Calculated properties

r2SCAN+D3(BJ) gives substitutional chlorine on the sulfur site (Cl_S) (site 3 of 3) in trigonal HfSn3S3Se5 (No. 156) (1-in-9 replacement) (remark: doubtful: it includes the strain energy of another functional's geometry) a substitution energy E_sub of -0.2 eV. HSE06 gives a neutral silicon vacancy (V_Si) (site 3 of 6) in monoclinic Sn2Si6C5Ge3 (No. 6) (32-atom supercell, elemental reference states) (remark: doubtful: it includes the strain energy of another functional's geometry) a ΔEf of -1.5 eV. DD-r2SCANH predicts that monoclinic CaAl2O4 (No. 11) has a calculated largest energy gap near the Fermi level of 8.728 eV and a calculated gap between the highest occupied and lowest unoccupied levels of 8.728 eV. HSE06 gives substitutional sulfur on the chlorine site (S_Cl) in monoclinic Sr3SiCl2 (No. 12) (1-in-10 replacement) a substitution energy E_sub of -0.1 eV.